| compound | space group | system | observed | functional | result |
|---|---|---|---|---|---|
| AgRu3 | P4/mmm | - | - | MACE-MPA-0 (machine-learned potential) | volume 14.8 Å³ per atom |
| ordered AlP0.6As0.4 | R3m | (11-20) surface, 3.9 Å thick layer | - | GGA-PBEsol | calculated band gap 2.04 eV |
| CGeSiSn | P3m1 | (11-20) surface, 7.5 Å thick layer | - | PBE+D3(BJ) | ionization energy 4.54 eV |
| ordered Al0.4In0.2Ga0.4P0.6As0.4 | Cm | (0 1 0) surface, 6.0 Å thick layer | - | GGA-PBE | ionization energy 5.34 eV |
| C2Hf3N | I4/mmm | - | - | LDA | density of states within about 0.4 eV of the Fermi level 0.205 states/eV per atom |
| β-MgCl2 | P-3m1 | - | - | PBE+D3(BJ) | elastic constant C44 4.89 GPa; Poisson's ratio (Hill average) 0.258 |
| Ga8Se5S3 | P3m1 | neutral Cu interstitial, 48-atom cell, from the pure elements | - | MACE-MPA-0+D3(BJ) (machine-learned potential) | formation energy 0.96 eV |
| Se4SnZr | P2/m | Bi-for-Se substitution (next to 2 Sn and 1 Zr), 1/16 substitution | - | r²SCAN | density of states within about 0.4 eV of the Fermi level 0.241 states/eV per atom |
| ordered Hf0.25Zr0.75 | P63/mmc | (0001) surface, 10.2 Å thick layer | - | GGA-PBEsol | surface energy 1.83 J/m² |
| MoO9W2 | P-3m1 | - | - | GGA-PBE | volume 14.1 Å³ per atom |
| Al2GaP3 | P3m1 | (11-20) surface, 3.9 Å thick layer | - | GGA-PBEsol | mean distance to the nearest neighbour 2.289 Å; distance between the film's outermost nuclei 2.337 Å; shortest distance between two atoms 2.281 Å |
| aluminum arsenide (AlAs) | - | - | band gap = 2.2 eV (zinc blende, 300 K) | GW (G0W0 from PBEsol) | calculated band gap 1.92 eV |
| AlGaO3 | - | slab cut parallel to the (100) plane, thickness t ≈ 12 Å (ordered-cell indices), Sc substitution at the outermost Al sites | - | GGA-PBEsol | electron affinity 3.10 eV |
| C2Nb2TaW | P3m1 | neutral Ta vacancy defect, 24-atom simulation cell, with respect to the elemental phases | - | GGA-PBE | formation energy 4.84 eV |
| tungsten dioxide (WO2) | R3m | free-standing 2D crystal, 2-layer stack | - | HSE06@PBE | ionization energy 6.61 eV |
| PbSe | Cmcm | sheet, 3 layers | - | rev-vdW-DF2 | cleavage energy 0.46 J/m² |